formula, symmetry, system, theory, phonon thermal conductivity along c at 300 K from Boltzmann transport calculations with the HSE06 hybrid functional [W/m·K]
Mg2AsN3, Cmc21, temperature: 300, HSE06 hybrid DFT, 50.98